First-principles data

AcAlF6 [#166], P = 8 GPa
functional: r²SCAN0
calculated band gap Eg: 11.74 eV

In2GaPAs2 [#44]
functional: evGW0@r²SCAN
calculated band gap Eg: 0.89 eV

scheelite-type ZrGeO4, -1.5% biaxial strain parallel to (001)
functional: DSH
calculated band gap Eg: 7.22 eV

TaV3CN [#44], at the lattice parameters of TaMo3CN
functional: HSE06 hybrid DFT
calculated band gap Eg: 0.00 eV